Computed values

Q: What does r2SCAN give for GaAl3N4 (Cm, monoclinic)?
A: The bulk modulus is 209 GPa.

Task: estimate the PET-MAD-S 1.6 (machine-learned potential) result for Ba2Ag2AsP (P-6m2, hexagonal).
Answer: bulk modulus 53 GPa

Task: estimate the PET-OMat-S (machine-learned potential) result for Zr2Zn2Al3In (Fmmm, orthorhombic).
Answer: bulk modulus 94 GPa

Q: What does PBEsol give for Cd3Zn3S2Se4 (P3m1)?
A: The bulk modulus is 60 GPa.

Q: What does PBEsol give for Al3Ga2Sb2As3 (Cm, monoclinic)?
A: The bulk modulus is 63 GPa.

Task: estimate the r2SCAN result for zincblende GeC.
Answer: bulk modulus 190 GPa

Task: estimate the PBEsol result for SnGeSTe (Pm).
Answer: bulk modulus 37 GPa

Q: What does LDA give for MgAuIn (F-43m, cubic)?
A: The bulk modulus is 80 GPa.

Task: estimate the MACE-MPA-0 (machine-learned potential) result for ZrPbTeSe6 (Cm, monoclinic).
Answer: bulk modulus 14 GPa

Task: estimate the PET-OMat-S (machine-learned potential) result for La2AuSi3 (P-6m2, hexagonal).
Answer: bulk modulus 83 GPa

Q: What does PET-OMat-S (machine-learned potential) give for Mg2Cd2Se3S (Pmm2, orthorhombic)?
A: The bulk modulus is 63 GPa.

Task: estimate the PET-OMAD-S (machine-learned potential) result for Ag8B3C (Pm-3m, cubic).
Answer: bulk modulus 136 GPa

Task: estimate the PBEsol result for GaBF4 (I-42m).
Answer: bulk modulus 22 GPa

Task: estimate the PBEsol result for NaZr2SbTe2 (R-3m).
Answer: bulk modulus 50 GPa

Task: estimate the PBEsol result for Mg4Te5O3 (R3, rhombohedral).
Answer: bulk modulus 58 GPa

Task: estimate the MACE-MPA-0 (machine-learned potential) result for Mg2Cd2STe3 (Pmm2, orthorhombic).
Answer: bulk modulus 37 GPa